First-principles data

Crystal	System	Functional	Remark	Result
polar o-Hf0.5Zr0.5O2 co-doped with cation-site Gd (12.5%) and anion-site F (6.25%)	σ = 0, Hf14Zr14Gd4O60F4 SQS (one configuration), homogeneous P reversal through Pbcm, O anions traversing the metal planes	HSE06 on r2SCAN+rVV10 geometries	4f levels left out	calculated VBM–CBM gap (at the transition state) 5.54 eV
O-deficient orthorhombic Pca2_1 ZrO2 with uncompensated vacancies on 3.12% of the O sites	(111) film, in-plane strain -2% (biaxial), Zr32O62 cell, uniform P → −P via Pbcm, O ions crossing cation planes	HSE06 on r2SCAN+rVV10 geometries	-	calculated VBM–CBM gap (at the transition state) 2.54 eV
a bilayer of SnSSe (Se-Sn-S from the bottom) on HfSe2 in AbC AbC stacking	sites lettered from the bottom, anions in capitals, strained to a common lattice	HSE06 on r2SCAN+rVV10 geometries	not checked against measurements	calculated VBM–CBM gap 1.12 eV
strontium-doped Hf0.25Zr0.75O2, antipolar orthorhombic phase (Pbca), 3.12% of cation sites doped, 1.56% of oxygen sites vacant as compensation	cell and ions relaxed to zero stress, single Zr24Hf7SrO63 SQS cell	GGA-PBEsol	not checked against measurements	calculated VBM–CBM gap (counting any defect levels) 3.78 eV
monolayer SiGeSeTe in the SnS structure (Si, Te above, Ge, Se below)	energy-minimized from a polar starting model	HSE06 on r2SCAN+rVV10 geometries	not checked against measurements; another form is lower than the polar one	calculated VBM–CBM gap 0.93 eV
wurtzite AlN with Sr on 4.17% of the cation sites and Zr on 4.17% of the cation sites	stress-free, one quasi-random Al44Sr2Zr2N48 cell, lowest unconstrained path found for polarization reversal in 48 formula units	HSE06 on r2SCAN+rVV10 geometries	-	calculated VBM–CBM gap (at the transition state) 3.96 eV
cation-codoped polar orthorhombic Hf0.5Zr0.5O2 containing Sc (9.38% of cation sites) and P (9.38% of cation sites)	cell and ions relaxed to zero stress, single Hf13Zr13Sc3P3O64 SQS cell	DFT-LDA	not checked against measurements	calculated VBM–CBM gap (counting any defect levels) 3.83 eV
polar orthorhombic (Pca21) Hf0.5Zr0.5O2 with Er on 6.25% of the cation sites and compensating vacancies on 1.56% of the O sites	(001) film at -2% biaxial strain, one quasi-random Hf15Zr15Er2O63 cell, lowest unconstrained path found for polarization reversal in 32 formula units	HSE06 on r2SCAN+rVV10 geometries	4f levels left out	calculated VBM–CBM gap (at the transition state) 5.12 eV
C-doped tetragonal (P42/nmc) Hf0.5Zr0.5O2 with C on 1.56% of anion sites and charge-compensating O vacancies on 1.56% of O sites	cell and ions relaxed to zero stress, single Hf16Zr16CO62 SQS cell	GGA-PBEsol	not checked against measurements	calculated VBM–CBM gap (counting any defect levels) 2.85 eV
Pca2₁ ZrO2 with 6.25% La on cation sites, compensated by vacancies on 1.56% of O sites	ε = +2% (biaxial), (111) film, Zr30La2O63 SQS supercell, uniform P reversal along the tetragonal-mediated path	HSE06 on r2SCAN+rVV10 geometries	the tetragonal structure is distorted	calculated VBM–CBM gap (at the transition state) 4.82 eV
Tb-doped tetragonal (P42/nmc) HfO2 with Tb on 18.8% of cation sites and compensating vacancies on 4.69% of O sites	cell and ions relaxed to zero stress, single Hf26Tb6O61 SQS cell	r²SCAN	not checked against measurements; the tetragonal cell is distorted, and is tetragonal only on average; nearer to cubic than to tetragonal; 4f levels left out	calculated VBM–CBM gap (counting any defect levels) 4.67 eV
monoclinic (P21/c) HfO2 with Mg on 3.12% of the cation sites and W on 3.12% of the cation sites	stress-free, one quasi-random Hf30MgWO64 cell	HSE06 on r2SCAN+rVV10 geometries	not checked against measurements	calculated VBM–CBM gap (counting any defect levels) 3.66 eV